DFT results

monoclinic hafnium dioxide, complex formed by a substitutional titanium impurity at the hafnium site and an oxygen interstitial (Ti_{Hf}–O_{i}), charge +1, spin 1/2, about C1 symmetry, nucleus: Ti with 7 O at 1.88 to 2.28 Å, part of the defect, 2.96 Å from the atom with the most spin by HSE06 (remark: transition-metal guests' couplings missed their lab check) => principal titanium-47 hyperfine parameter closest to zero 0.40 MHz, intermediate-magnitude principal value of the ⁴⁷Ti hyperfine tensor 0.55 MHz, ⁴⁷Ti principal hyperfine coupling constant (largest in magnitude) 0.75 MHz, core correction A_1c to the isotropic ⁴⁷Ti HFCC -0.33 MHz
Ni2Al3 [P-3m1], interstitial S, most stable site, S takes a site of Ni and pushes that atom out, S next to 7 Al, host Ni displaced off the lattice sites by r²SCAN => Bader charge on S -1.90 e, sulfur atomic volume V from Bader partitioning 23.4 Å^3
Ga solute atom at the [001] symmetric tilt Σ5 (310) grain boundary in face-centred cubic Al, area per solute atom of 1.01 nm² by r²SCAN (remark: this method missed its lab check) => E_seg at the most favorable segregation site, relative to a substitutional site in bulk Al (negative if bound) -0.26 eV
amorphous SiO2 surface with 4.1 OH groups per square nanometer, reaction O-H* + Zr(NMe2)4 → O-Zr(NMe2)3* + HNMe2 (first ligand exchange), lateral cell size 1.45 nm² by HSE06-D3(BJ)//r2SCAN+rVV10 (remark: not checked against measurements; one patch of a glass that a learned potential made; other bonds change too) => final-state energy with the by-product desorbed, referenced to the isolated reactants -1.68 eV, net energy change for adsorption plus surface reaction, starting from separated reactants and excluding product desorption -2.46 eV, gaseous product desorption energy 0.78 eV
carbon [Fd-3m, cubic], substitutional chromium (CrC), q = -1, 1 unpaired spin, defect density 1e20 cm⁻³, without phonon-carrier scattering by HSE06 (partly with r2SCAN force constants) + T-matrix and Boltzmann transport (remark: the same calculation in r2SCAN missed its lab check on dopants that give free carriers; leaves out scattering by the defect's spin or reorientation; rough, as its electronic state depends on the k-points) => phonon thermal conductivity k_ph at 300 K for a Casimir length of 20 nm 63.5 W/m·K, phonon thermal conductivity k_ph at 300 K for a Casimir length of 100 nm 170 W/m·K, phonon thermal conductivity k_ph at 300 K for a Casimir length of 1000 nm 325 W/m·K
amorphous indium gallium oxide with an atomic In:Ga ratio of 2:1, O atom (neighbours Ga at 1.79 Å (which has 4 O), In at 2.04 Å (5 O), In at 2.27 Å (4 O); 3.27 Å from the defect) at an O vacancy (charge 0; the missing O was bonded to 2 In and 1 Ga; nearest metals In at 1.7 Å, In at 1.9 Å, Ga at 2.0 Å, In at 3.6 Å and In at 3.8 Å), 1 eV broadening, energies calibrated against the measured ZnO peak by r2SCAN with half a core hole (remark: such values missed their lab check; a learned potential made the glass) => rising-edge energy at 0.25 Mb in the O K-edge absorption spectrum 531.45 eV, normalized first moment of the O K-edge XAS spectrum over 528–548 eV 538.74 eV, O K-edge XANES peak energy (peak 1 of 4) 533.7 eV, energy of the 2nd of 4 peaks in the O K-edge XANES 535.5 eV, O K-edge photoabsorption peak location (no. 3 of 4) 537.9 eV, O K-edge XANES peak energy (peak 4 of 4) 544.2 eV
otherwise clean Si(001)-2×1 with a top layer of Ge, band of the symmetric Ge-Si stretch of SiH2 bonded to two Ge (one mode per cell) at the reacting site before the step SiH2* → SiH* + H* (bridging neighbouring atoms of two dimers in one row (Ge and Ge)), A_cell = 2.4 nm² by PBEsol (remark: not checked against measurements; less sure, as it couples to atoms that were held) => out-of-plane IR intensity per cell 0.1 km/mol
Ru(acac)2(CO)2 adsorbed on Ru(10-15) precovered with 5.9 Si per nm², 1.69 nm² cell, acac: acetylacetonate by r2SCAN+rVV10//rev-vdW-DF2 (remark: the same calculation in rev-vdW-DF2 missed its lab check on clean surfaces; an adsorbed state may be short-lived; the clean surface was searched harder than the layer) => adsorption energy relative to that on the clean surface (positive = destabilized) 1.88 eV